Computed values

We ran PBEsol+DMFT at 600 K with a fixed double counting, paramagnetic on corundum-type Ti2O3 (space group R-3c, #167) and found that its paramagnet's gap by DMFT is 0.0 eV, its mass enhancement by DMFT is 1.40, its electronic heat capacity coefficient γ by DMFT, per formula unit is 6.7 mJ/(mol K²), its instantaneous local moment by DMFT is 1.348 μB and its lasting local moment by DMFT is 0.16 μB. When it is measured, the band gap is 0.2 eV (corundum, 298 K).
We ran G0W0 with spin-orbit coupling on Sr2MoO5 (space group P1, #1) and found that its calculated band gap is 4.73 eV.
We ran r2SCAN on C15 CaAl2 (311) and found that its work function is 3.41 eV.
When CuPdS2 (space group Pmna) is calculated with HSE06, the calculated band gap is 0.00 eV.